First-principles data

Formula  Space group  System  Method  Remark  Bader atomic charge at a single O site (distance to defect centre: 2.3 Å) [e]  Bader atomic charge at a single O site (distance to defect centre: 2.4 Å) [e]  Bader atomic charge at a single O site (distance to defect centre: 2.5 Å) [e]  Bader atomic charge at a single Hf site (distance to defect centre: 2.6 Å) [e]  Bader atomic charge at a single O site (distance to defect centre: 2.6 Å) [e]  Bader atomic charge at a single Hf site (distance to defect centre: 2.8 Å) [e]
monoclinic hafnia  P21/c  calcium-vacancy pair (Ca_Hf–Vac_O), charge -2, on the O site with 3 Hf at 2.04 to 2.14 Å  r²SCAN  the vacancy's electrons may be shared out unevenly  -1.30  -1.29  -1.35  2.17  -1.34  1.96